DFT results

We ran r²SCAN+rVV10 on orthorhombic CN2Zn5 in P222_1 and found that its magnetic moment is 0.00 μ_B/atom.
We ran r2SCAN on Ni7Fe10O24 in P3m1 and found that its shear modulus is 62 GPa and its E is 166 GPa.